Computed values

the loss of one H atom from adsorbed CH2C(C)C(C)CH2O to the Ru(0001) surface, leaving CH2C(C)C(C)CHO* and H* was studied in harmonic transition-state theory on RPBE//rev-vdW-DF2, where its decadic logarithm of the forward rate coefficient in s⁻¹ at 200 °C equals 3.7, its decadic logarithm of the forward rate coefficient in s⁻¹ at 300 °C equals 5.3, its decadic logarithm of the forward rate coefficient in s⁻¹ at 400 °C equals 6.5 and its log10 of the backward rate constant in site⁻¹ s⁻¹ at 300 °C and unit coverages equals 2.1. The reaction O-H* + O-HfI3* → (O)2HfI2* + HI (later ligand exchange; following O-H* + HfI4 → O-HfI3* + HI; the grafted Hf is bonded to one O and one OH of the surface) on a-SiO2 surface, OH coverage 4.1 nm⁻² (slab model with a 1.45 nm² lateral cell) was studied in rev-vdW-DF2//r2SCAN+rVV10 (remark: not checked against measurements; one patch of a glass that a learned potential made), where its reaction energy with products at infinite separation equals 0.57 eV, its E_rxn to the isolated products, best site sampled equals 0.44 eV, its reaction energy to the adsorbed products, before desorption equals 0.20 eV and its energy required to desorb the gaseous product equals 0.36 eV. Within r2SCAN+rVV10, a surface Ti atom (bonded to H and 8 Si, and to C of the adsorbate; 0.1 Å above the adsorbate-free surface's top heavy atom) beside intact adsorbed GaMe3 on bare TiSi2 (001) substrate (C54 phase) (coverage 0.64 × 10¹⁴ cm⁻²) (remark: the thin slab distorts; the surface is metastable, as it has a lower form; at best metastable, as a reacted form is lower) is found to have a r(Ti-H) of 2.11 angstrom, a minimum Ti–Si bond length of 2.61 angstrom, a longest Ti-Si bond distance of 2.86 angstrom and a d(Ti–C_ads) of 2.61 angstrom. Within HSE06 on r2SCAN geometries, an O atom (bonded to 3 Ga; 3.96 Å from the defect) at interstitial H (charge -1; as a hydroxyl; nearest metals Zn at 2.5 Å, In at 2.8 Å, Ga at 2.9 Å, In at 2.9 Å and Ga at 3.5 Å) in amorphous InGaZnO4 with a low mass density of 4.75 g cm⁻³ (remark: such values missed their lab check; a learned potential made the glass; it may ionize in a larger cell; metals trap two of the electrons, and in HSE06 such forms are almost never as stable as charge +1; includes a lasting rearrangement of the glass) is found to have a C_Q(¹⁷O) of 5.09 MHz. A C atom (in C4H10Al; bonded to 2 H, C and Al, and to Ir of the surface) of reacted AlEt3 (split into C4H10Al (on Ir and O) and C2H5 (on O)) on Ir(111), with a quarter layer of O in fcc hollows (2×2) (coverage 0.98 per nm²) was studied in RPBE ΔSCF on r2SCAN+rVV10 geometries (remark: not checked against measurements; other products may be lower), where its core-level C 1s binding-energy shift (relative to C bonded to 2 H, C and Al in gaseous AlEt3, after adding the adsorbate-free surface's work function) equals -0.03 eV. Within RPBE//r2SCAN+rVV10, the reaction H* + H* → H2(g) (recombinative desorption) at two neighbouring atoms of a step's edge (Ge-H and Ge-H) on Si(001)-(2×1):H with non-rebonded SB steps (slab model with a 4.73 nm² lateral cell) (remark: r2SCAN+rVV10 missed its lab check on barriers; a spin crossing wasn't calculated; a state with two lone dangling bonds may have a lower, spin-polarized form; includes a rearrangement after desorption) is found to have an overall barrier height, largest energy difference between any state and a later, higher one, counting desorption of 1.65 eV. Within RPBE on rescaled rev-vdW-DF2 geometries, Cu in place of one Mo atom in the top plane of the Mo(111) surface (remark: the same calculation in rev-vdW-DF2 missed its lab check on pure metals) is found to have a Cu-for-Mo substitution energy vs. solid copper and molybdenum of -0.25 eV. Within r2SCAN ΔSCF on r2SCAN+rVV10 geometries, a C atom (bonded to 3 H and C) of intact adsorbed BuSH on a-HfO2 with OH coverage of 6.7 nm⁻² (coverage 0.84 × 10¹⁴ cm⁻²) (remark: not checked against measurements; one small patch, and a learned potential made the glass) is found to have a core-level C 1s binding-energy shift (relative to C bonded to 3 H and C in gaseous BuSH) of -0.99 eV, an initial-state part of the C 1s shift (relative to C bonded to 3 H and C in gaseous BuSH) of -0.05 eV and a final-state (screening) part of the C 1s shift (relative to C bonded to 3 H and C in gaseous BuSH) of -0.94 eV. Interstitial H next to interstitial O in bixbyite In2O3 (Ia-3) (charge +1, atom: In with 7 O at 2.12 to 2.35 Å, 2.2 Å from the defect) was studied in DFT (r2SCAN), where its ground-state q_Bader(In) equals 1.96 e and its Bader charge difference Δq of In (defective minus pristine crystal) equals 0.03 e. Within DFT (r2SCAN), a Hf atom (bonded to 6 O at 2.00 to 2.36 Å; 4.7 Å into the amorphous HfO2 from the electrode's outer plane) in a stack of Ti3AlC(001)/a-HfO2/Ti3AlC(001) stack (remark: one small model of the interface; the stack's own moments are left out) is found to have a Bader partial charge q of hafnium (ground state) of 2.67 e. Within DFT (r2SCAN), an O atom (bonded to 3 In and 1 Zn; 3.50 Å from the defect) at an O vacancy (charge 0; the missing O was bonded to 3 In and 1 Zn; nearest metals Zn at 1.8 Å, In at 2.0 Å, In at 2.5 Å, In at 2.7 Å and Zn at 2.8 Å) in amorphous In-Zn-O with In:Zn = 1:1 (remark: such values missed their lab check; a learned potential made the glass) is found to have a C_Q(¹⁷O) of -3.60 MHz and an asymmetry parameter η of the electric field gradient tensor of 0.55. One Kr atom in a-C:H network whose H atomic fraction is 36% (represented by C96H54) (at the minimum-energy site of one simulation cell, centre 2.34 Å from the closest atom of the guest-free glass, closest contact Kr···H = 2.44 Å) was studied in r2SCAN on r2SCAN+rVV10 geometries (remark: not checked against measurements; the glass is a bond-switching model), where its solution energy E_sol (gas-phase reference, negative = bound) equals 0.87 eV. H2S at the β-Si3N4(0001) surface with Cl and NH densities of 6.0 and 6.0 per nm² (coverage 0.67 × 10¹⁴ cm⁻², molecular state) was studied in r2SCAN+rVV10, where its energy cost of deforming the surface to its adsorbed geometry equals 0.00 eV, its deformation energy of the adsorbate equals 0.00 eV, its interaction term of the adsorption energy, with adsorbate and surface in their deformed geometries equals -0.16 eV, its nonlocal correlation contribution to the adsorption energy (dispersion) equals -0.09 eV, its zero-point energy change upon adsorption (ΔZPE) equals 0.03 eV and its ω_max of the adsorbate (harmonic) equals 2706 cm-1. An In atom (bonded to 6 O; 2.73 Å from the defect) at interstitial H (charge +1; as a hydroxyl; nearest metals In at 2.3 Å, Ga at 2.6 Å, In at 2.6 Å, In at 2.7 Å and Ga at 2.9 Å) in amorphous indium gallium zinc oxide with an atomic ratio of In:Ga:Zn = 2:2:1 was studied in DFT (r2SCAN) (remark: such values missed their lab check, which had only other elements; a learned potential made the glass; the sign means little, as η is near 1), where its QCC C_Q for In-115 equals 200 MHz and its asymmetry parameter η of the electric field gradient tensor equals 0.92. Within RPBE//r2SCAN+rVV10, HfCl4 adsorbed on bare NiAl(110) (0.92 nm² cell) (remark: not checked against measurements) is found to have a non-dissociative adsorption energy (negative if bound) of 0.10 eV. An O atom (bonded to 1 Ga and 3 Zn at 1.88 to 2.09 Å) in amorphous indium gallium zinc oxide with an atomic ratio of In:Ga:Zn = 2:1:1 (non-defective cell, melt-quench realization 3) was studied in LAK on r2SCAN geometries (remark: such values missed their lab check; a learned potential made the glass), where its C_Q(¹⁷O) equals 3.59 MHz. Within LAK on r2SCAN geometries, an O atom (bonded to 1 In and 2 Zn; to 1 In and 3 Zn without the defect; 3.56 Å from the defect) at an O vacancy holding two H (charge 0; as two H on metals; the missing O was bonded to 3 In; nearest metals In at 2.0 Å, In at 2.3 Å, In at 2.8 Å, Zn at 3.5 Å and Zn at 3.6 Å) in amorphous In-Zn oxide (In:Zn = 1:5) (remark: such values missed their lab check; a learned potential made the glass) is found to have a C_Q(¹⁷O) of 3.82 MHz. the ALD surface step H2O* + I* → HI* + OH* on the Ni-terminated δ-Ni2Si(100) slab (b < a < c convention) was studied in rev-vdW-DF2 (remark: not checked against measurements), where its reaction energy at infinite separation of the adsorbed species equals 1.23 eV. the formation of surface-bound CHCCHCHCC from adsorbed cyclo[C(CH)CCCHCH] on the Si termination of IrSi(011) (lattice constants b < a < c) was studied in harmonic transition-state theory on r2SCAN+rVV10//rev-vdW-DF2 (remark: the same calculation in rev-vdW-DF2 missed its lab check on barriers; the barrier may be too low, as DFT didn't follow the whole path), where its decadic logarithm of the forward rate coefficient in s⁻¹ at 200 °C equals -8.8, its decadic logarithm of the forward rate coefficient in s⁻¹ at 300 °C equals -4.9, its decadic logarithm of the forward rate coefficient in s⁻¹ at 400 °C equals -2.1 and its log10 kb(300 °C) in s⁻¹, backward reaction equals 4.5. Within PBEsol ΔSCF on r2SCAN+rVV10 geometries, a surface W atom (bonded to 10 W, and to N of the adsorbate; level with the adsorbate-free surface's top heavy atom) beside reacted NF3 (split into N (on W) and 3 × F (on W)) on clean W(110) surface (coverage 0.88 × 10¹⁴ cm⁻²) (remark: its lab check passed, but had no case like this; other products may be lower) is found to have an EB(W 4f7/2) (EF = 0, calibrated to one experimental line) of 31.31 eV and a W 4f7/2 relative binding energy (substrate line set to zero) of -0.08 eV. Within HSE06 on r2SCAN geometries, a Zn atom (bonded to 4 O at 1.96 to 2.10 Å) in amorphous Ga-Zn-O with Ga:Zn = 1:5 (non-defective cell, melt-quench realization 1) (remark: such values missed their lab check; a learned potential made the glass) is found to have an electric quadrupole interaction constant C_Q(⁶⁷Zn) of 26.8 MHz. Within r2SCAN-D4//ωB97X-D3(BJ), the gas-phase dissociative electron attachment e⁻ + Ru(NMe2)2 → Ru(NMe2)⁻ + NMe2 (remark: not checked against measurements) is found to have a 0 K thermochemical threshold energy of 2.21 eV. Within DD-PBE0 on HSE06 geometries, a Cu-on-Ga substitution in GaN (gallium nitride) (net charge -1, electron spin 1/2, roughly Cs local symmetry) is found to have a combined contribution of all copper atoms to the net spin magnetisation of 0.68 electrons, a combined contribution of all gallium atoms to the net spin magnetisation of 0.01 electrons and a combined contribution of all nitrogen atoms to the net spin magnetisation of 0.31 electrons. bulk SiGe (F-43m) in which 3.12% of the silicon sites are occupied by thallium (impurity density 7.3×10²⁰ cm⁻³) (non-SOC calculation, ordered alloy host at its undoped r2SCAN lattice constants, periodic neutral impurity array) was studied in TASK on r2SCAN geometries (remark: the same calculation in HSE06 missed its lab check), where its optical effective mass of the valence-band holes equals 0.306 mₑ and its unscreened Drude plasma energy equals 1.82 eV.